Task: estimate the HSE result for the (11-20) surface plane of rhombohedral ordered In0.2Al0.8As0.2Sb0.8 [R3m] (6.5 Å film).
Answer: mean distance to the nearest neighbour 2.612 Å, distance between the film's outermost nuclei 5.240 Å and shortest distance between two atoms 2.418 Å

Task: estimate the r²SCAN+D3(BJ) result for Ti2F3I3 [Amm2].
Answer: density 4.033 g/cm³, mean distance to the nearest neighbour 2.291 Å, lattice constant a 5.459 Å, lattice constant c 8.154 Å and mean distance from I to its 2 nearest neighbours 2.743 Å

Q: What does r²SCAN give for substitutional iron on the indium site (site 1 of 8) in monoclinic ordered InP0.5As0.5 [Cm] (1 in 16)?
A: The net spin moment of the cell is 5 μB and the largest spin moment on one atom is 3.603 μB.

Q: What does r²SCAN+rVV10 give for cubic Mn2CoAl [F-43m]?
A: The largest spin moment on one atom is 3.656 μB.

Q: What does MS0 give for substitutional indium on the silicon site in monoclinic SiS2 [P2_1/c] (6.25% In)?
A: The net spin moment of the cell is 0.998 μB and the largest spin moment on one atom is 0.216 μB.

Q: What does DFT-LDA give for a (101) film of ScTa2Ga4 (about 13 Å thick (on the ordered crystal's own axes))?
A: The density of states within about 0.2 eV of the Fermi level is 0.605 states/eV per atom.

Task: estimate the HSE result for the (010) surface plane of monoclinic BiTeS [C2/m] (4.3 Å film).
Answer: electron affinity 4.04 eV

Task: estimate the GGA-PBEsol result for the (100) surface of Mg4Sn3 [Immm] (6.5 Å film).
Answer: calculated band gap 0.00 eV

Task: estimate the HSE result for the (010) surface plane of double perovskite La2ZnIrO6 (8.6 Å film).
Answer: largest spin moment on one atom 0.568 μB

Task: estimate the HSE result for the (010) surface plane of monoclinic LiAuS2 [C2/m] (12.4 Å film).
Answer: calculated smallest direct gap 1.144 eV

Q: What does vdW-DF-cx give for trigonal Fe5Ge [P-3m1]?
A: The density of states within about 0.2 eV of the Fermi level is 0.813 states/eV per atom, the spin polarisation near the Fermi level is -20.95 % and the largest spin moment on one atom is 2.358 μB.

Task: estimate the GGA-PBEsol result for the (10-10) surface plane of hexagonal WRh5 [P-62m] (4.1 Å film).
Answer: work function 4.53 eV

Q: What does GGA-PBEsol give for the (001) surface plane of tetragonal KBH4 (13.0 Å film)?
A: The ionization energy is 6.61 eV.

Task: estimate the r²SCAN result for a neutral arsenic-on-antimony antisite defect in tetragonal ordered InP0.25As0.25Sb0.5 [I-42m] (32-atom cell, from the pure elements).
Answer: formation energy -0.37 eV

Q: What does SG4 give for orthorhombic Pt8Cu3AgGa4 [Immm]?
A: The density of states within about 0.4 eV of the Fermi level is 0.269 states/eV per atom.

Q: What does HISS+SOC give for the (100) surface plane of tetragonal zircon BiVO4 (7.3 Å film)?
A: The calculated smallest direct gap is 4.662 eV.

Task: estimate the r²SCAN result for Pt substituting for Ir in TiIrCo6 [P4/mmm] (1 in 4) (remark: doubtful).
Answer: density of states within about 0.4 eV of the Fermi level 0.859 states/eV per atom, spin polarisation near the Fermi level -60.46 %, net spin moment of the cell 38.9 μB and largest spin moment on one atom 1.885 μB

Q: What does GGA-PBEsol give for Ru substituting for Fe in Fe3Al2Ge [P63/mmc] (1 in 18)?
A: The density of states within about 0.4 eV of the Fermi level is 0.619 states/eV per atom, the spin polarisation near the Fermi level is -39.19 %, the net spin moment of the cell is 25.84 μB and the largest spin moment on one atom is 1.657 μB.

Task: estimate the r²SCAN+rVV10 result for orthorhombic Ni2Rh2Pd [Immm].
Answer: density of states within about 0.4 eV of the Fermi level 1.253 states/eV per atom, spin polarisation near the Fermi level -27.85 % and largest spin moment on one atom 0.967 μB

Q: What does HSE give for substitutional germanium on the arsenic site (4-fold site) in orthorhombic Ba3PAs [Cmmm] (1 in 6)?
A: The substitution energy is 1.96 eV.

Q: What does r²SCAN+SOC give for neutral carbon in an interstitial position in monoclinic Nb4IrPd3Si4 [Pm] (24-atom cell, from the pure elements) (remark: doubtful: it includes the strain energy of another functional's geometry)?
A: The formation energy is 2.02 eV.

Q: What does HSE give for a (100) film of NbNi8 (about 11 Å thick ({110} on the underlying cubic axes), with Pd for the outermost Ni) (remark: doubtful)?
A: The work function is 4.50 eV.

Task: estimate the HSE result for substitutional sulfur on the oxygen site (site 2 of 4) in monoclinic Ti3SnO8 [P2] (1 in 16).
Answer: substitution energy 4.56 eV

Task: estimate the GGA-PBEsol result for monoclinic Co2PdNi3 [C2/m].
Answer: magnetic moment 0.95 μB per atom

Q: What does mBEEF give for monoclinic Ag5Sn [C2/m]?
A: The density of states within about 0.2 eV of the Fermi level is 0.238 states/eV per atom.

Q: What does GGA-PBEsol give for rhombohedral Ca2MgV2O8 [R-3m]?
A: The median energy of the optical transitions is 6.874 eV.

Q: What does SG4 give for a (110) film of CdSiSb2 (about 9 Å thick (on the ordered crystal's own axes))?
A: The ionization energy is 4.52 eV.

Task: estimate the r²SCAN+SOC result for a neutral germanium interstitial in orthorhombic Ge5Si2C [Cmm2] (32-atom cell, from the pure elements) (remark: doubtful: it includes the strain energy of another functional's geometry).
Answer: formation energy 2.46 eV

Q: What does r²SCAN give for the (101) surface of RhPt4Al5 [P4/m] (11.3 Å film)?
A: The work function is 4.64 eV.

Q: What does BLYP+D3(BJ) give for monoclinic ordered Mg0.5Zn0.5Ge2O5 [C2] (remark: doubtful: it includes the strain energy of another functional's geometry)?
A: The formation energy is -1.72 eV per atom.

Task: estimate the GGA-PBEsol result for the (110) surface of ZrInSn2 [P4/mmm] (10.9 Å film).
Answer: density of states within about 0.2 eV of the Fermi level 0.567 states/eV per atom

Q: What does HSE06+D3 give for a 2D sheet of rhombohedral GeRhTe3 [R-3] (1 layer)?
A: The calculated band gap is 1.04 eV.